Computed values

When an N dangling bond (backed by three Ga) (charge -1; 1.0 Å into the Al0.25Ga0.75N from the interface at the N face (000-1) of Al0.25Ga0.75N; nearest its centre are N at 0.0 Å, Ga at 1.9 Å and Ga at 1.9 Å) in a stack of Al2O3-on-Al0.25Ga0.75N heterostructure with (0001) substrate orientation is calculated with PBEsol on HSE06 geometries (remark: atoms' shifts narrowly missed their lab check; one small model of the interface; the glass has partly ordered), the initial-state N 1s binding-energy shift caused by the defect (one atom 0.0 Å from the defect's centre) is -1.91 eV, the initial-state Ga 2p binding-energy shift caused by the defect (mean over 3 atoms 1.9 Å from the defect's centre) is -0.81 eV, the initial-state Ga 2p binding-energy shift caused by the defect (one atom 3.1 Å from the defect's centre) is -0.46 eV, the initial-state N 1s binding-energy shift caused by the defect (mean over 3 atoms 3.1 Å from the defect's centre) is -0.54 eV, the initial-state N 1s binding-energy shift caused by the defect (mean over 6 atoms 3.2 Å from the defect's centre) is -0.41 eV and the initial-state O 1s binding-energy shift caused by the defect (one atom 3.4 Å from the defect's centre) is -0.44 eV.
When N on O's site (2.1 Å into the amorphous Al2O3 from the electrode's outer plane; nearest its centre are N at 0.0 Å, Al at 1.8 Å and Al at 1.9 Å) in a stack of amorphous Al2O3 layer between (001)-oriented TiN electrodes is calculated with PBEsol on r²SCAN geometries (remark: atoms' shifts narrowly missed their lab check; one small model of the interface; the stack has a lower, rebuilt form), the initial-state N 1s binding-energy shift caused by the defect (mean over 2 atoms 2.8 Å from the defect's centre) is -0.07 eV, the initial-state O 1s binding-energy shift caused by the defect (one atom 3.0 Å from the defect's centre, the lower in value of 2 sorts there) is -0.23 eV, the initial-state O 1s binding-energy shift caused by the defect (one atom 3.0 Å from the defect's centre, the higher in value of 2 sorts there) is -0.15 eV, the initial-state O 1s binding-energy shift caused by the defect (one atom 3.1 Å from the defect's centre) is -0.08 eV, the initial-state N 1s binding-energy shift caused by the defect (mean over 2 atoms 3.1 Å from the defect's centre) is -0.04 eV and the initial-state Al 2p binding-energy shift caused by the defect (one atom 3.3 Å from the defect's centre) is -0.23 eV.
We ran PBEsol on HSE06 geometries on interstitial H (charge 0; spin moment 1 μB; 2.1 Å into the 4H-SiC from the interface at the C face (000-1) of 4H-SiC; nearest its centre are H at 0.0 Å, C at 1.1 Å and C at 1.9 Å) in a stack of nitrided SiO2 on the polar faces of 4H-SiC (remark: atoms' shifts narrowly missed their lab check; one small model of the interface) and found that its initial-state N 1s binding-energy shift caused by the defect (one atom 3.3 Å from the defect's centre) is -0.01 eV, its initial-state C 1s binding-energy shift caused by the defect (one atom 3.3 Å from the defect's centre) is 0.05 eV, its initial-state Si 2p binding-energy shift caused by the defect (one atom 3.4 Å from the defect's centre) is 0.12 eV and its initial-state Si 2p binding-energy shift caused by the defect (one atom 3.5 Å from the defect's centre) is 0.04 eV.
We ran PBEsol on HSE06 geometries on a Ga vacancy (charge 0; spin moment 3 μB; 6.1 Å into the GaN from the interface at the Ga face (0001) of GaN; nearest its centre are N at 2.0 Å, N at 2.2 Å and N at 2.2 Å) in a stack of Al2O3 on GaN(0001) (remark: atoms' shifts narrowly missed their lab check; one small model of the interface; the glass has partly ordered) and found that its initial-state N 1s binding-energy shift caused by the defect (one atom 2.0 Å from the defect's centre) is -0.11 eV, its initial-state N 1s binding-energy shift caused by the defect (mean over 2 atoms 2.2 Å from the defect's centre, the lower in value of 2 sorts there) is 0.23 eV, its initial-state N 1s binding-energy shift caused by the defect (one atom 2.2 Å from the defect's centre, the higher in value of 2 sorts there) is 0.29 eV, its initial-state Ga 2p binding-energy shift caused by the defect (one atom 3.1 Å from the defect's centre) is -0.10 eV, its initial-state Ga 2p binding-energy shift caused by the defect (mean over 9 atoms 3.2 Å from the defect's centre, the lower in value of 2 sorts there) is -0.08 eV and its initial-state Ga 2p binding-energy shift caused by the defect (mean over 2 atoms 3.2 Å from the defect's centre, the higher in value of 2 sorts there) is -0.04 eV.